With r2SCAN meta-GGA, we obtain for PbSr₃I₈ (P-1) a density of 4.86 g/cm^3, an energy above the convex hull of competing phases of 20 meV atom⁻¹ and an atomization energy per atom of 3.15 eV atom⁻¹.

With r2SCAN meta-GGA, we obtain for CuGeAsS (Pmn2₁) a density of 5.03 g/cm^3, an energy above the convex hull of competing phases of 19 meV atom⁻¹ and an atomization energy per atom of 3.64 eV atom⁻¹.

With r2SCAN meta-GGA, we obtain for Ta₃₂ZnCa₇O₈₈ (C2) a density of 7.61 g/cm^3, an energy above the convex hull of competing phases of 7 meV atom⁻¹ and an atomization energy per atom of 7.24 eV atom⁻¹.

With r2SCAN+rVV10, we obtain for SnMg₂SiP₄ (I-4) a density of 2.92 g/cm^3, an energy above the convex hull of competing phases of 4 meV atom⁻¹ and an atomization energy per atom of 3.72 eV atom⁻¹.

With r2SCAN meta-GGA, we obtain for Mn2Fe3Al4 (C2/m) a density of 5.52 g/cm^3, an energy above the convex hull of competing phases of 104 meV atom⁻¹, an atomization energy per atom of 4.04 eV atom⁻¹ and a Fermi-level density of states of 0.49 per eV per atom.

Calculations on Zn₂₃Zr₆Si (Fm-3m) with r2SCAN meta-GGA yield a density of 7.47 g/cm^3, an energy above the convex hull of competing phases of -27 meV atom⁻¹, an atomization energy per atom of 2.76 eV atom⁻¹ and a Fermi-level density of states of 0.24 per eV per atom.

With r2SCAN meta-GGA, we obtain for Ni₄CoLa (Cmmm) a density of 8.42 g/cm^3, an energy above the convex hull of competing phases of 35 meV atom⁻¹, an atomization energy per atom of 4.72 eV atom⁻¹ and a Fermi-level density of states of 0.75 per eV per atom.

With HSEsol, we obtain for Al₇Ga₈Ag₁₆YTe₃₂ (I-4) a density of 5.73 g/cm^3 and an energy above the convex hull of competing phases of 20 meV atom⁻¹.

Calculations on SnIn₂ZnAs₄ (I-42m) with r2SCAN+rVV10 yield a density of 5.58 g/cm^3, an energy above the convex hull of competing phases of 6 meV atom⁻¹ and an atomization energy per atom of 3.13 eV atom⁻¹.

Calculations on Ti₈O₁₃ (R-3) with r2SCAN meta-GGA yield a density of 4.08 g/cm^3, an energy above the convex hull of competing phases of 29 meV atom⁻¹ and an atomization energy per atom of 6.73 eV atom⁻¹.

Calculations on NbPt2Zn (I4/mmm) with r2SCAN meta-GGA yield a density of 14.82 g/cm^3, an energy above the convex hull of competing phases of 118 meV atom⁻¹, an atomization energy per atom of 5.40 eV atom⁻¹ and a Fermi-level density of states of 0.50 per eV per atom.

Calculations on NiY₂S (Cmcm) with r2SCAN meta-GGA yield a density of 5.34 g/cm^3, an energy above the convex hull of competing phases of 9 meV atom⁻¹, an atomization energy per atom of 5.28 eV atom⁻¹ and a Fermi-level density of states of 0.66 per eV per atom.

With r2SCAN+U, we obtain for Fe₂CaO₄ (Fd-3m) a density of 4.20 g/cm^3 and an energy above the convex hull of competing phases of 84 meV atom⁻¹. As measured, Fe2CaO4 (Pnma) has a density of 4.68 g/cm³.

Calculations on NbW7Se16 (P-6m2) with r2SCAN+rVV10 yield a density of 8.81 g/cm^3, an energy above the convex hull of competing phases of 6 meV atom⁻¹, an atomization energy per atom of 5.19 eV atom⁻¹ and a Fermi-level density of states of 0.19 per eV per atom.

Calculations on Co₈Mn₂₄Si₃₂C (R3) (spin-restricted) with r2SCAN meta-GGA yield a density of 6.35 g/cm^3, an atomization energy per atom of 4.42 eV atom⁻¹ and a Fermi-level density of states of 0.747 per eV per atom.

With optB86b-vdW, we obtain for BiAcOTe₂ (P4/nmm) a density of 7.74 g/cm^3 and an energy above the convex hull of competing phases of 60 meV atom⁻¹.

Calculations on CuPt₂Tm (P4/mmm) with r2SCAN meta-GGA yield a density of 16.03 g/cm^3, an energy above the convex hull of competing phases of -12 meV atom⁻¹ and a Fermi-level density of states of 0.14 per eV per atom.

With r2SCAN meta-GGA, we obtain for La3IrSi2 (Pnma) a density of 7.04 g/cm^3, an energy above the convex hull of competing phases of 21 meV atom⁻¹, an atomization energy per atom of 5.57 eV atom⁻¹ and a Fermi-level density of states of 0.32 per eV per atom.

With r2SCAN+rVV10, we obtain for Ir₅La₇ (C2/m) a density of 9.74 g/cm^3, an energy above the convex hull of competing phases of 26 meV atom⁻¹, an atomization energy per atom of 6.32 eV atom⁻¹ and a Fermi-level density of states of 0.59 per eV per atom.

Calculations on AlCuTe₂ (I-42d) with r2SCAN+rVV10 yield a density of 5.31 g/cm^3, an energy above the convex hull of competing phases of -32 meV atom⁻¹ and an atomization energy per atom of 3.62 eV atom⁻¹. Experiment gives it a density of 5.47 g/cm³ (chalcopyrite, 298 K).

With OFR2, we obtain for Fe3Si (Fm-3m) a density of 7.64 g/cm^3 and a Fermi-level density of states of 0.67 per eV per atom. Experimentally, it has a density of 7.25 g/cm³ (D0_3, from lattice parameters).

With r2SCAN+rVV10, we obtain for Au₃AgRb₂I₈ (C2/c) a density of 6.18 g/cm^3, an energy above the convex hull of competing phases of -9 meV atom⁻¹ and an atomization energy per atom of 2.59 eV atom⁻¹.

With r2SCAN meta-GGA, we obtain for Hf2Rh3Cd (P4/mmm) a density of 12.76 g/cm^3, an energy above the convex hull of competing phases of -5 meV atom⁻¹, an atomization energy per atom of 5.86 eV atom⁻¹ and a Fermi-level density of states of 0.45 per eV per atom.

Calculations on Lu3Co2Ga3 (Cmcm) with r2SCAN+rVV10 yield a density of 9.78 g/cm^3, an energy above the convex hull of competing phases of 25 meV atom⁻¹, an atomization energy per atom of 4.62 eV atom⁻¹ and a Fermi-level density of states of 0.58 per eV per atom.